With r2SCAN+rVV10, we obtain for a free-standing (011) film of 8 cation layers cut from polar orthorhombic (Pca21) Hf0.5Zr0.5O2 (polar axis c, Hf and Zr in alternate planes, with 1 × (O replaced by N on the positive face and O replaced by F on the negative face) per 37 Å² cell) (remark: not checked against measurements) a mean Bader charge of the cations in cation layer 1 from the face the polarization points toward of 2.53 e, a mean Bader charge of the cations in cation layer 2 from the face the polarization points toward of 2.61 e, a mean Bader charge of the cations in cation layer 3 from the face the polarization points toward of 2.65 e, a mean Bader charge of the cations in cation layer 4 from the face the polarization points toward of 2.66 e, a mean Bader charge of the cations in cation layer 5 from the face the polarization points toward of 2.67 e and a mean Bader charge of the cations in cation layer 6 from the face the polarization points toward of 2.67 e. Calculations on a freestanding (011)-oriented HfO₂ thin film 4 cation layers thick, cut from the ferroelectric orthorhombic Pca2_1 phase (polar axis [001], adsorbed species: OH⁻ (positive face) and H⁺ (negative face), 1 each per 37 Å²) with r2SCAN+rVV10 (remark: not checked against measurements) yield a mean Bader charge of the cations in cation layer 1 from the face the polarization points toward of 2.61 e, a mean Bader charge of the cations in cation layer 2 from the face the polarization points toward of 2.63 e, a mean Bader charge of the cations in cation layer 3 from the face the polarization points toward of 2.66 e and a mean Bader charge of the cations in cation layer 4 from the face the polarization points toward of 2.59 e. With r2SCAN+rVV10, we obtain for a free-standing (011) slab of monoclinic (P21/c) ZrO₂ with 8 cation layers (2 Cl in place of one O, substitution density 1 per 38 Å² on each surface) (remark: not checked against measurements) a mean Bader charge of the cations in cation layer 1, counted inward from the surface and averaged over the two faces of 2.61 e, a mean Bader charge of the cations in cation layer 2, counted inward from the surface and averaged over the two faces of 2.66 e, a mean Bader charge of the cations in cation layer 3, counted inward from the surface and averaged over the two faces of 2.68 e and a mean Bader charge of the cations in cation layer 4, counted inward from the surface and averaged over the two faces of 2.67 e.